Calculated properties

| formula | space group | system | method | remark | result |
|---|---|---|---|---|---|
| the aqueous equilibrium [Al(H2O)6]³⁺ + CHO2⁻ ⇌ [Al(CHO2)(H2O)5]²⁺ + H2O | - | ligand, in any protonation state: formate | ωB97M-V/SMD//B3LYP-D4 with 12 explicit outer waters | this method missed its lab check; the method's mean absolute error on like measurements is 1.8 log units | common logarithm of the equilibrium binding constant at 25 °C 1.3; standard Gibbs free energy of reaction at 25 °C -7.6 kJ/mol |
| Si4O5N2 on Si(001) | - | Si dangling bond (backed by three Si, a model of the Pb1 centre) with added SH near the interface, 1.1 Å into the Si from interface 2 | TASK | one site in one model; shallow levels aren't counted; a lower structure may be missing | stable charge state throughout the Si band gap 0.00 e |
| amorphous SiO2 surface bearing 4.1 OH groups per nm² | - | HfI4 adsorbed on a full inhibitor layer of (dimethylamino)trimethylsilane (bound by SiMe3(NMe2) + H* → SiC3H9* + C2H7N; 2.8 per nm²), 1.45 nm² cell | ωB97M-V//r2SCAN+rVV10 | not checked against measurements; one patch of a glass that a learned potential made; the slab has a lower form | molecular adsorption energy (negative if bound) -0.56 eV |
| Zn2SnO4 | P4122 | Au on Sn's site | DD-RSH-CAM | this charge state isn't settled | shortest Au–O separation, defect charge -2 2.14 Å; Au off-site displacement, q = -2 0.03 Å |
| baddeleyite-type HfO2 | - | W_i defect, charge -1, spin 1/2, about C1 symmetry, nucleus: Hf with 7 O at 2.04 to 2.23 Å, 5.24 Å from the atom with the most spin | HSE06 | hardly checked against measurements for such a metal; the isotropic part lacks core polarization | ¹⁷⁷Hf Fermi contact hyperfine interaction 12.4 MHz; ¹⁷⁷Hf anisotropic hyperfine parameter b (A∥ = a + 2b) 1.04 MHz |
| Zn and Hf co-doped wurtzite AlN (8.33% and 8.33% of cation sites, respectively) | - | (0001) film at +2% biaxial strain, one quasi-random Al40Zn4Hf4N48 cell | LDA | not checked against measurements | a-axis length 3.206 Å; lattice constant c 4.887 Å |
| fluorinated α-Al2O3(0001), with 15.3 F per nm² | - | reaction Al* + 3 F* + 2 NH3(g) → Al vacancy + AlF3(NH3)2(g) at a top Al atom (originally bonded to 3 O and 3 F), 1.37 nm² cell | RPBE//r2SCAN+rVV10 | not checked against measurements | overall reaction energy, normalized per atom removed 0.34 eV |
| I in place of one N atom in the top plane of the TiN(100) surface | - | I relaxes off the site | rev-vdW-DF2 | this method missed its lab check on pure metals; run without spin, though it may be magnetic; reference state: run without spin, though it may be magnetic | E_seg (vs. equivalent site 4.3 Å deep, negative when this site is preferred) -10.95 eV |
| an adlayer of SiCl on Si-terminated IrSi(011) (axes b < a < c) | - | 1.57 nm² cell | rev-vdW-DF2 | not checked against measurements; the surface itself rearranges; at best metastable in rev-vdW-DF2 | average formation energy per adsorbate at a coverage of 10.8 nm⁻², relative to gas-phase SiH4, HCl and H2 -1.27 eV |
| monoclinic InGaZnO4 | No. 10 | V_Ga–H_i, Ga and Zn ordered in rows, charge -2, atom: O with 1 Ga at 1.81 Å and 2 Zn at 1.90 to 2.02 Å, 2.1 Å from the defect | PBEsol ΔSCF on r2SCAN geometries | such values missed their lab check | O 1s BE shift referenced to the same crystallographic site in the pristine host -1.67 eV; O 1s BE shift referenced to the mean over O sites in the pristine host -1.40 eV |
| amorphous phase of In-Ga-Zn-O with 1:3:6 cation stoichiometry | - | Zn atom (bonded to 5 O at 1.98 to 2.47 Å), defect-free, quenched sample 4 | HSE06 on r2SCAN geometries | such values missed their lab check; a learned potential made the glass | nuclear quadrupole coupling constant C_Q of ⁶⁷Zn -14.0 MHz |
| N2* on Si-terminated CoSi2(111) precovered with 16.1 Si*/nm² | - | 1.12 nm² cell | r2SCAN+rVV10//rev-vdW-DF2 | the same calculation in rev-vdW-DF2 missed its lab check on clean surfaces | ΔE_ads (negative for stable adsorption) -0.09 eV; coverage-induced change in adsorption energy from the clean surface (positive if weaker) 0.01 eV |